First-principles data

## (010)-oriented W2MoGe3Si3 surface [Cm], thickness t = 9.3 Å
PBE results
average DOS within approximately ±0.2 eV of the Fermi level: 0.607 states/eV per atom

## (110)-oriented TiCo2Be surface [Fm-3m], thickness t = 7.9 Å
PBEsol results
average DOS within approximately ±0.2 eV of the Fermi level: 0.659 states/eV per atom